Simulation summary

Compound  Symmetry  Theory  Splitting of the top two valence bands [eV]
KP5  Pmc21  r2SCAN+rVV10  0.00